DFT results

Compound & Symmetry & Method & Result & measured \\
\hline
Mo2 Ni3 Ta10 & #65 & r2SCAN meta-GGA & magnetic moment 0.00 μB/atom & - \\
MnNiCuSi & F-43m & r2SCAN meta-GGA & magnetic moment 0.99 μB/atom & - \\
NiCo2O4 & Imma & r2SCAN meta-GGA & density 6.19 g/cm³; energy above competing phases 15 meV/atom; cohesive energy 4.92 eV/atom & NiCo2O4 (spinel, Fd-3m): density = 5.99 g/cm³ (powder, theoretical (X-ray) density) \\
ordered PtCd$_{3.5}$Zn$_{0.5}$ & #166 & r2SCAN meta-GGA & magnetic moment 0.00 μB/atom & - \\
K1 N3 O2 Si3 & #146 & r2SCAN meta-GGA & volume 10.7 Å³/atom & - \\
Ce1 O7 V2 & #139 & a learned potential, on a structure that the potential relaxed and DFT didn't & volume by a learned potential, on a structure that it relaxed and DFT didn't 11.27 Å³ per atom; formation energy by a learned potential, on a structure that it relaxed and DFT didn't -2.699 eV per atom; energy above rivals by a learned potential, on a structure that it relaxed and DFT didn't 76 meV per atom & - \\
Cr3Zr4S8 & P-3m1 & r2SCAN meta-GGA & formation energy -1.45 eV/atom & - \\
As1 Ge1 Sb3 Te4 & #156 & r²SCAN+rVV10 & volume 29.3 Å³/atom & - \\